compound & symmetry & theory & result \\
\hline
BaAgSb & No. 109 & r²SCAN+rVV10 & electrons per atom (filled shells, Sb 5p) 4.6; band centre from the valence band top (filled shells, Sb 5p) -1.89 eV \\
Ag$_5$Zn$_4$Ga & No. 123 & r²SCAN & electrons per atom (filled shells, Ga 4p) 2.5; band centre from the Fermi level (filled shells, Ga 4p) -3.77 eV \\
BaSnO$_3$ (barium tin oxide) & No. 148 & r²SCAN & electrons per atom (filled shells, Ba 5p) 5.9; band centre from the valence band top (filled shells, Ba 5p) -10.43 eV; electrons per atom (filled shells, Sn 5s) 0.7; band centre from the valence band top (filled shells, Sn 5s) -5.51 eV; electrons per atom (filled shells, Sn 5p) 0.9; band centre from the valence band top (filled shells, Sn 5p) -2.97 eV \\
CsCuZrBr$_6$ & No. 5 & r²SCAN+rVV10 & electrons per atom (filled shells, Cs 5p) 6.0; band centre from the valence band top (filled shells, Cs 5p) -7.89 eV; electrons per atom (filled shells, Cu 3d) 9.8; band centre from the valence band top (filled shells, Cu 3d) -0.90 eV; electrons per atom (filled shells, Zr 4d) 2.5; electrons per atom (filled shells, Br 4p) 5.4 \\
Mg2Pt9Au & P4/mmm & r²SCAN & electrons per atom (filled shells, Pt 5d) 9.1; band centre from the Fermi level (filled shells, Pt 5d) -3.27 eV; electrons per atom (filled shells, Au 5d) 9.6; band centre from the Fermi level (filled shells, Au 5d) -4.53 eV \\
Ba$_5$SnCl$_5$ & No. 12 & r²SCAN+rVV10 & electrons per atom (filled shells, Cl 3p) 5.8; band centre from the Fermi level (filled shells, Cl 3p) -6.28 eV \\
RbPaAs2O6 & R-3 & r²SCAN & electrons per atom (filled shells, Rb 4p) 6.0; band centre from the valence band top (filled shells, Rb 4p) -9.93 eV; electrons per atom (filled shells, Pa 6d) 1.6; band centre from the valence band top (filled shells, Pa 6d) -3.55 eV; electrons per atom (filled shells, Pa 5f) 1.5; band centre from the valence band top (filled shells, Pa 5f) -2.33 eV \\
La$_4$BiSb$_2$Te & No. 10 & r²SCAN+rVV10 & electrons per atom (filled shells, La 5d) 2.0; electrons per atom (filled shells, La 4f) 0.2; band centre from the Fermi level (filled shells, La 4f) -1.90 eV; electrons per atom (filled shells, Bi 6s) 1.6; band centre from the Fermi level (filled shells, Bi 6s) -10.72 eV; electrons per atom (filled shells, Bi 6p) 3.7 \\
HfRhIrIn & No. 119 & r²SCAN & electrons per atom (filled shells, In 5s) 1.1; band centre from the Fermi level (filled shells, In 5s) -7.04 eV; electrons per atom (filled shells, In 5p) 2.3; band centre from the Fermi level (filled shells, In 5p) -3.95 eV \\
Sr2InSnSe5 & Cmc21 & r²SCAN+rVV10 & electrons per atom (filled shells, In 5s) 1.0; band centre from the Fermi level (filled shells, In 5s) -6.81 eV; electrons per atom (filled shells, In 5p) 1.6; electrons per atom (filled shells, Sn 5s) 1.6; band centre from the Fermi level (filled shells, Sn 5s) -6.34 eV; electrons per atom (filled shells, Sn 5p) 1.9 \\
Rh6Zn5Sn & Cmmm & r²SCAN & electrons per atom (filled shells, Sn 5p) 2.8; band centre from the Fermi level (filled shells, Sn 5p) -4.28 eV \\
MgCdPo$_2$ & No. 160 & r²SCAN+rVV10 & electrons per atom (filled shells, Cd 4d) 10; band centre from the valence band top (filled shells, Cd 4d) -8.30 eV; electrons per atom (filled shells, Po 6p) 5.1; band centre from the valence band top (filled shells, Po 6p) -1.78 eV \\
ZnGeAsP & No. 160 & r²SCAN & electrons per atom (filled shells, Zn 3d) 10; band centre from the Fermi level (filled shells, Zn 3d) -7.19 eV; electrons per atom (filled shells, Ge 4s) 1.3; band centre from the Fermi level (filled shells, Ge 4s) -10.02 eV; electrons per atom (filled shells, Ge 4p) 2.4; electrons per atom (filled shells, As 4s) 1.7 \\
La$_2$Zn$_2$Sn$_3$ & No. 63 & r²SCAN & electrons per atom (filled shells, Sn 5s) 1.5; band centre from the Fermi level (filled shells, Sn 5s) -7.60 eV; electrons per atom (filled shells, Sn 5p) 3.1; band centre from the Fermi level (filled shells, Sn 5p) -2.60 eV \\
C15 ThRu$_2$ & - & r²SCAN & electrons per atom (filled shells, Th 6d) 2.7; band centre from the Fermi level (filled shells, Th 6d) -2.76 eV; electrons per atom (filled shells, Th 5f) 0.7; band centre from the Fermi level (filled shells, Th 5f) -1.71 eV; electrons per atom (filled shells, Ru 4d) 7.2; band centre from the Fermi level (filled shells, Ru 4d) -2.40 eV \\
KAg$_2$Sb$_2$ & No. 12 & r²SCAN+rVV10 & electrons per atom (filled shells, K 3p) 6.0; band centre from the Fermi level (filled shells, K 3p) -14.44 eV; electrons per atom (filled shells, Ag 4d) 9.8; band centre from the Fermi level (filled shells, Ag 4d) -4.78 eV; electrons per atom (filled shells, Sb 5s) 1.7; band centre from the Fermi level (filled shells, Sb 5s) -9.34 eV \\